Calculated properties

## Sc2Rb2F4Br3Cl (I4mm, No. 107), -4.5% (001) biaxial strain
DFT (PBEsol) results
energy relative to the unstrained cell: 44.95 meV/atom
mean in-plane stress, positive in tension: -7.181 GPa

## CaCoMnGe2 (I-4m2), +1.5% biaxial strain in the (001) plane
PET-OMat-S (machine-learned potential) results
energy relative to the unstrained cell: 2.721 meV/atom
mean in-plane stress, positive in tension: 1.660 GPa

## NaYO2 (sodium yttrium oxide) (P63/mmc, No. 194), under uniaxial strain of -2% in the [11-20] direction
DFT (r2SCAN) results
energy relative to the unstrained cell: 3.753 meV/atom
uniaxial stress, positive in tension: -4.330 GPa

## Rb2PdS2 (Immm), +1% uniaxial strain along [100]
DFT (PBEsol) results
energy relative to the unstrained cell: 0.724 meV/atom
uniaxial stress, positive in tension: 0.908 GPa

## CsSrCO3F (P-6m2), -0.75% biaxial strain in the (11-20) plane
DFT (r2SCAN) results
energy relative to the unstrained cell: 0.578 meV/atom
mean in-plane stress, positive in tension: -0.710 GPa

## Hf3TiO8 (C2/m), -0.8% biaxial strain in the (001) plane
SevenNet-0 (machine-learned potential) results
energy relative to the unstrained cell: 1.344 meV/atom
mean in-plane stress, positive in tension: -2.213 GPa

## Ag2ZnSiO4 (Pc), +1.5% biaxial strain in the (001) plane
DFT (r2SCAN) results
energy relative to the unstrained cell: 1.976 meV/atom
mean in-plane stress, positive in tension: 1.634 GPa

## 2H-SnS2 (P-3m1), -1.5% biaxial strain in the (0001) plane
r²SCAN+rVV10 results
energy relative to the unstrained cell: 5.666 meV/atom
mean in-plane stress, positive in tension: -2.619 GPa